Calculated properties

r²SCAN predicts that a Seᵢ center in Nb₃C in Pmmn, orthorhombic has a change of the cell's net moment with one Se atom added of 0.00 μB. r²SCAN predicts that a Seᵢ center in MgZr₂N₃ in Pnma, orthorhombic has a change of the cell's net moment with one Se atom added of 0.00 μB. r²SCAN gives a Seᵢ center in Ti₂InN MAX phase a change of the cell's net moment with one Se atom added of 0.00 μB. r²SCAN gives a Seᵢ center in AlRuO₄ in P2₁/c, monoclinic a change of the cell's net moment with one Se atom added of 1.94 μB.